First-principles data

## bare (110)-oriented NiAl surface, ordered monolayer of the thiol C11H24OS (R-SH → RS* + ½ H2, R = 11-hydroxyundecyl), 4.33 molecules per nm², 1 per cell
optB88-vdW on rev-vdW-DF2 geometries results
remark: not checked against measurements; noisy by about 0.05 eV
bare-substrate work function: 4.92 eV

## hydroxylated Al₂O₃(0001) of the α phase, with 15.3 bridging OH groups per nm², reaction O-GaEt2* + H2O → O-GaEt(OH)* + C2H6 (co-reactant's ligand exchange; following O-H* + GaEt3 → O-GaEt2* + C2H6; the grafted Ga is bonded to one O and one OH of the surface), 1.37 nm² cell
transition-state theory on r2SCAN+rVV10 results
remark: this method missed its lab check on barriers
log10 of the rate constant (s⁻¹) for reaction from the adsorbed state at 300 °C: 4.6
log10 of the rate constant (s⁻¹) for reaction from the adsorbed state at 400 °C: 5.9

## gas-phase oxidative-addition pathway from Mo(C₆H₆)(CO)₂ + SiH₂Cl₂ to MoH(SiHCl₂)(C₆H₆)(CO)₂
PBE0-D3(BJ)//ωB97X-D3(BJ) results
remark: the same calculation in ωB97M-V missed its lab check on transition metals' reaction enthalpies; the bond is only partly broken in the product
enthalpy change from reactants to products at 298 K: -173.5 kJ/mol

## β-Si₃N₄, carbon–magnesium defect pair (C_{N}–Mg_{Si}), in its lowest form at each charge
DD-r2SCAN results
remark: the pair may not be bound; its two charges lie on unlike sites or axes; not checked against measurements
E(2−/−) - E_VBM: 3.04 eV
pressure dependence of the (-1/-2) level above E_V, d(E_T − E_V)/dP: 24 meV/GPa
d(E_C − E_T)/dp, -1/-2 level: -9 meV/GPa

## oxygen vacancy (V_O) in amorphous indium gallium zinc oxide with In:Ga:Zn = 2:1:3, mean over sites
DD-PBE0 + transition-state theory with r2SCAN prefactors results
remark: a learned potential made the glass; not checked against measurements; leaves out hops that are too fast for the theory, which lowers the mean
log10 k_hop(400 °C) in s⁻¹, minimum-E_m vacancy jump, vacancy charge +2: 8.1

## reaction HI* → H* + I* on Mo(110) precovered with 2.3 acac per nm², 1.75 nm² cell, acac: acetylacetonate
rev-vdW-DF2 results
remark: this method missed its lab check on clean surfaces' barriers; the layer has a lower arrangement that the search missed; any barrier to entering the layer is left out; the saddle is mainly another motion than the bond's breaking
E_TS relative to the gas-phase reactant: -0.05 eV

## OH⁻ attack on an In(OH)₂(H₂O)-PH₂ cluster representing InP with In–P bond rupture in aqueous medium, 1 further explicit water, etchant at 1 mol/L, a second alternative to the lowest path found, hydrolysis
ωB97M-V/C-PCM//B3LYP-D4 results
remark: this method missed its lab check; the metal has fewer neighbors than in many solids, so may react far more easily than its film; the metal may hold too few waters; with so few waters the barrier may be far off; ωB97M-V's barriers on metals are below measured ones
Gibbs free energy of activation ΔG‡ at 25 °C for the greatest climb from the reactants or any previously reached minimum: 134.9 kJ/mol

## perfect crystal of hcp Ru, pulled normal to (20-21) at 0 K with the lateral lattice held and no shear, in its smallest cell, which allows no slip, tension positive
DFT (PBEsol) results
normal stress σ at a strain of 18%: 51.6 GPa
normal stress σ at a strain of 21%: 51.8 GPa
normal stress σ at a strain of 21.75%: 51.6 GPa
normal stress σ at a strain of 22.5%: 51.3 GPa
normal stress σ at a strain of 24%: 50.4 GPa
normal stress σ at a strain of 27%: 47.9 GPa

## bare Cu(100), ordered monolayer of the amine C10H6F17N (R-NH2 → RNH2*, R = 1H,1H,2H,2H-perfluorodecyl), 2.63 molecules per nm², 1 per cell
optB88-vdW on rev-vdW-DF2 geometries results
remark: this kind of calculation missed its lab check; such changes were mostly too negative; noisy by about 0.05 eV
ΔΦ: -0.99 eV

## Co atom dissolved interstitially in amorphous HfAl₂O₅, charge +2, mean over cells
DD-PBE0 on r2SCAN geometries results
remark: not checked against measurements; a learned potential made the glass; a lower path may be missing
migration energy barrier to a distance of 10 Å, referenced to the lowest site: 2.15 eV

## complex of O with a Si dangling bond (three Si neighbors) in the vicinity of the Si(001)/HfSiO₄ interface, 0.6 Å into the Si from interface 2, the lower (001) face of Si against HfSiO4
HSE06 hybrid DFT results
remark: one site in one model; the defect moves or rebonds away from this site; this method missed its lab check
Fermi-contact term A_iso for O-17, atom of highest spin density, q = 0: -18.8 MHz

## TiO(H₃SiO₄)₂(OH)₂²⁻ ion in water solution, distorted square pyramidal, singlet, ligand bound by 2 O, protonated at O ×6; ligand, in any protonation state: silicate
B3LYP-D4/C-PCM with no outer waters results
r(O–H) for the most positive H: 0.968 angstrom
zero-point energy: 324.1 kJ/mol
coordination number of the Ti center: 5